compound  space group  case  theory  remark  result
Nb8B3C  C2/m  -  MACE-MPA-0 (machine-learned potential)  -  E_f -0.37 eV/atom
alpha-TiPd  -  Hf_Ti center, 1 of 16 replaced  DFT-HSE06  doubtful: the cells may differ in a second way, such as a distortion that only some of them made, so their differences needn't come from the stated change  average DOS within approximately ±0.4 eV of the Fermi level 0.656 states/eV per atom
W3Ru  Pm-3n  Zr_W center, 1 of 24 replaced  DFT-r2SCAN  -  average DOS within approximately ±0.4 eV of the Fermi level 0.901 states/eV per atom
Mg3YCu3  P63/m  -  PET-MAD-S 1.6 (machine-learned potential)  -  V/N 18.6 Å³/atom
HfPt3Se5Te3  P3m1  Sb_Se center (site 4 of 5), 1 of 15 replaced  PET-OMat-S (machine-learned potential)  doubtful: it includes the strain energy of another functional's geometry  energy of substitution 0.15 eV
TaMoS4  R3m  Sb_Ta center, 1 of 4 replaced  DFT-r2SCAN  doubtful: it includes the strain energy of another functional's geometry  energy of substitution 5.18 eV
Ge6SiC  P1  neutral Va_Ge center (site 6 of 6), 32-atom simulation cell, with respect to the elemental phases  DFT-HSE06  doubtful: it includes the strain energy of another functional's geometry  formation energy E_f 1.64 eV
CoCu4  -  (0001) film, about 10 Å thick ({111} on the underlying cubic axes), with Ag for the outermost Cu  HSE03  doubtful  work function φ 4.53 eV